Computed values

interstitial H in amorphous In-Ga-Zn oxide (In:Ga:Zn = 3:1:2), 168-atom sample no. 2, Fermi level at the conduction band minimum, against ½H2 by DFT (r2SCAN) (remark: a learned potential made the glass; not checked against measurements; includes a lasting rearrangement of the glass) → defect formation energy at the lowest-energy site (q = -1, OH beside two trapped electrons) 0.45 eV
a 4-atom Mo cluster on bare AlN(10-10), lowest form found, unreacted with the surface by DFT-PBEsol (remark: the same calculation in r2SCAN+rVV10 missed its lab check; the flat form isn't level) → binding energy per atom relative to isolated adatoms (positive = bound) 1.87 eV, adatom detachment energy (one atom, final state an isolated adatom) 2.38 eV, energy per atom relative to the bulk metal 2.31 eV, cluster binding energy per atom with respect to atoms in vacuum (> 0 if bound) 4.81 eV, fragmentation energy into adsorbed clusters of 2 and 2 atoms 1.73 eV
the gas-phase reaction ZrMe(OMe)3 → ZrMe(OMe)2 + OMe by PBE0-D3(BJ) (remark: not checked against measurements) → reaction enthalpy for bond cleavage at 298 K 470.9 kJ/mol, ΔS of reaction at T = 298 K and p = 1 bar 179 J/(mol K)
a free-standing (100) film of 6 cation layers cut from polar orthorhombic (Pca21) ZrO2, polar axis c, with 2 × (O replaced by NH) on each face per 26 Å² cell by HSE06 on r2SCAN+rVV10 geometries (remark: this method missed its lab check; sensitive to the arrangement of H; the k-mesh can miss a band edge) → depth of the bulk valence band maximum below the average of the two surface vacuum levels 6.58 eV
transition state for conversion of NbF5 and HI into NbF4I and HF by homogeneous vapor-phase protonolysis, on the singlet surface by ωB97X-D3(BJ) → distance between the H and F atoms of the bond being made 1.26 angstrom, MBO(H···F) for the bond being formed 0.32
Er-doped polar orthorhombic Hf0.5Zr0.5O2 (Pca2₁) with Er on 6.25% of cation sites and charge-compensating vacancies on 1.56% of O sites, zero stress, one Hf15Zr15Er2O63 special quasirandom structure (SQS) by r2SCAN+rVV10 → tr(ε^S)/3 (static, relative) 22.8, κ along the long axis a (static, fixed strain) 19.8, strain-clamped static dielectric constant εbb 24.0, εc at fixed strain (static, polar axis) 24.5
α-cristobalite SiO2(101) surface with 4.9 single silanols/nm², etch step (*O)3Zr(OH) + HF(g) + H2O(g) → (*O)3ZrF + H2O(g) + H2O(g) (HF replacing OH, with H2O as the proton's relay; Zr in place of the reacting Si atom), 1.63 nm² surface cell by HSE06-D3(BJ)//r2SCAN+rVV10 with a CCSD(T) cluster correction (remark: not checked against measurements; a lower adsorbed state, with the proton already passed, may exist) → combined adsorption energy E_ads of both molecules in the pre-reaction complex (negative if favourable) -1.22 eV
gaseous CoH(CO)4, name: tetracarbonylhydridocobalt by binary-encounter-Bethe (BEB) theory on Hartree-Fock orbitals with an ωB97M-V threshold (remark: not checked against measurements; its ionization threshold is unsure; Hartree-Fock's electronic state may differ from DFT's) → ionization rate constant Kiz for Maxwellian electrons at Te = 2 eV 2.5e-16 m³/s, ionization rate constant Kiz for Maxwellian electrons at Te = 3 eV 1.7e-15 m³/s, ionization rate constant Kiz for Maxwellian electrons at Te = 5 eV 1.1e-14 m³/s, ionization rate constant Kiz for Maxwellian electrons at Te = 10 eV 6.7e-14 m³/s
amorphous HfO2/amorphous SiO2 stack sandwiched between TiN(001) electrodes with 1.7 additional oxygen atoms/nm², O atom (bonded to 1 Ti at 1.96 Å and 2 Hf at 2.00 to 2.13 Å; 2.7 Å from the defect's centre; 1.9 Å into the amorphous HfO2 from the electrode's outer plane) at interstitial F (1.8 Å into the amorphous HfO2 from the electrode's outer plane) in a stack by LAK ΔSCF on r2SCAN geometries (remark: atoms' shifts narrowly missed their lab check; one small model of the interface; includes a wider rearrangement of the stack) → O 1s chemical shift relative to the same atom in the absence of the defect -0.38 eV
the gas-phase ion-pair formation e⁻ + SO2 → SO⁺ + O⁻ + e⁻ by r2SCAN-D4//ωB97X-D3(BJ) (remark: not checked against measurements) → thermodynamic threshold energy at 0 K 14.51 eV
elementary step *HBr → *Br + *H on the Si-terminated (10-12) surface of NbSi2 by rev-vdW-DF2 (remark: the saddle is mainly another motion than the bond's breaking) → length of the breaking Br-H bond in the transition state 1.50 angstrom, magnitude of the imaginary vibrational wavenumber at the saddle point, slab kept rigid 8 cm-1, Bader charge on the adsorbate in the transition state (net) -0.12 e, ZPVE correction to the forward barrier height -0.03 eV
NiSi2(112), structure: fluorite (C1), reconstruction: none, vicinal to: (111), terrace termination: full Si-Ni-Si layer, edge termination: third lowest in PBEsol energy at mid-range μ, least coordinated atom: Ni (CN 4), Si deficiency relative to bulk and terraces: 1 per period by DFT-PBEsol (remark: not checked against measurements) → E_surf (chemical potentials midway between the pure elements' limits) 1.62 J m⁻²
β-Si3N4(0001) with 6.0 NH2 and 6.0 NH per nm², Mo atom (in F4H3MoN2; bonded to 4 F and N, and to N of the surface) of the adsorbed product of the step N-MoF5* + N2H4 → N-MoF4(NHNH2)* + HF (earlier: MoF6 binds at N-H and loses F as HF), coverage 0.67 per nm² by r2SCAN+rVV10 (remark: the product may have lower forms) → shortest Mo–F bond 1.94 angstrom, distance from Mo to its farthest bonded F neighbor 1.97 angstrom, Mo–N bond length 1.95 angstrom, interatomic distance of the Mo-N bond (adsorbate to substrate) 1.77 angstrom, height h above the top non-H atom of the adsorbate-free slab 1.5 angstrom
hydrolytic cleavage of the indium–nitrogen bond of the InN model compound In(OH)F(H2O)-NHIn(OH)2(H2O) by H3O⁺ in aqueous acid, extra explicit H2O: 3, etchant: 1 mol/L, reaction type: hydrolysis by ωB97M-V/SMD//B3LYP-D4 (remark: this method missed its lab check; includes the metal's uptake of water; the metal may hold too few waters; forms with a further bridge, which can be much lower, were left out) → ΔG of the reactant complex vs. separated reactants (25 °C) -67.8 kJ/mol, Gibbs energy of the transition state relative to the separated reactants (In-N breaks and 2 H transfers, 25 °C) 7.9 kJ/mol, ΔGPC relative to isolated reactants (T = 25 °C) -55.7 kJ/mol
Rh in Fm-3m, No. 225, free-standing (100) nanofilm (thickness 3.04 nm), d = 16 ML, current parallel to [001], T = 300 K by PBEsol + non-self-consistent spin-orbit coupling on rescaled r2SCAN geometries (remark: not checked against measurements) → ballistic-limit G/W 71.4 G₀/nm, ballistic conductance per unit cross-sectional area 1.83 ×10¹⁵ S/m², ballistic conductance per unit area normalised by its bulk value 0.780, conductivity normalised by its bulk value at the same constant τ 0.597
B2 OsAl, (111) single crystal, in-plane transport perpendicular to [10-1], fully diffuse surface scattering (p = 0) by r2SCAN + a Boltzmann size-effect model (remark: not checked against measurements; its bulk resistivity comes from a calculation that missed its lab check) → electrical resistivity as a 5 nm thin film at 295 K 12.8 μΩ-cm, electrical resistivity as a 10 nm thin film at 295 K 9.71 μΩ-cm, electrical resistivity as a 20 nm thin film at 295 K 8.01 μΩ-cm
the gas-phase reaction TiF4(PMe3) → TiF4 + PMe3 by a collision-limit estimate on r2SCAN-D4//PBE0-D3(BJ) (remark: not checked against measurements) → log10 of an upper bound on the high-pressure rate constant in s⁻¹ at 200 °C 10.3, log10 of an upper bound on the high-pressure rate constant in s⁻¹ at 300 °C 11.6, log10 of an upper bound on the high-pressure rate constant in s⁻¹ at 400 °C 12.5
reaction Sc(MeCp)* → Sc* + (MeCp)* on Al/Sc-terminated Al3Sc(111) by RPBE//rev-vdW-DF2 (remark: this method puts whole depositions too far uphill) → reaction energy E_rxn, non-interacting separate adsorbates 1.69 eV
AlMe3 adsorbed on Si0.5Ge0.5(100)-(2×1), with one H on each dimer atom, 0.82 intact molecules per nm² by r2SCAN+rVV10 (remark: not checked against measurements; one random arrangement of the alloy; counts from the monomer, though the vapour can be largely dimers; at best metastable, as a reacted form is lower in r2SCAN+rVV10) → ΔE_ads (negative means binding) -0.55 eV
gaseous SeF3, name: selenium trifluoride by ωB97X-D3(BJ) → charge on the Se atom from Hirshfeld population analysis (HPA) 0.58 e, minimum Hirshfeld charge on a single F atom -0.23 e, Hirshfeld charge of the most positive fluorine atom -0.12 e, Hirshfeld spin population on the Se atom 0.72, lowest spin population on an individual fluorine atom from Hirshfeld analysis 0.07, maximum Hirshfeld spin population on a single F atom 0.11
P42/nmc-phase HfO2 whose cation sites are 3.12% Mg and whose O sites are 1.56% vacant, the vacancies compensating the dopant, 0% biaxial strain relative to the polar phase's (111) plane, lowest-energy orientation for this phase, one Hf31MgO63 SQS cell by HSE06 on r2SCAN+rVV10 geometries (remark: not checked against measurements; the tetragonal cell is distorted, and is tetragonal only on average) → calculated VBM–CBM gap (counting any defect levels) 6.02 eV
HF-induced splitting of Si(OH)2F-OSi(OH)3 (SiO2 model cluster) at its Si–O bond with H3O⁺ as co-reactant under aqueous conditions, 1 M pre-complexed etchant, +3 explicit H2O, associative route by LC-ωPBE-D3(BJ)/SMD//B3LYP-D4 (remark: this method missed its lab check) → ΔGPC relative to isolated reactants (T = 25 °C) 24.7 kJ/mol
a single Al adatom at a close-packed step of Mo(110) by DFT-PBEsol (remark: the same calculation in r2SCAN+rVV10 missed its lab check on metal adatoms) → adatom adsorption energy at the lower step edge, referenced to the isolated atom (negative if bound) -5.025 eV
Si–Si bond cleavage by water in the Si cluster model Si(OH)3-SiH3 in the aqueous phase, associative reaction in pure water with 4 more waters included explicitly by DLPNO-CCSD(T)/CBS//B3LYP-D4 plus ωB97M-V/SMD solvation (remark: this method missed its lab check; the change with temperature is unreliable) → log10(k_Eyring/s⁻¹) per bond at 80 °C in pure water -4.4, log10(k_Eyring/s⁻¹) per bond at 160 °C in pure water -2.9